According to r2SCAN meta-GGA, In substituting for Si (next to 1 Si, 5 Ti and 3 Zr) in Zr2Ti3Si4 (space group P21/c) (1 in 16) has an electronic density of states near the Fermi level (within about 0.4 eV) of 0.613 states/eV per atom.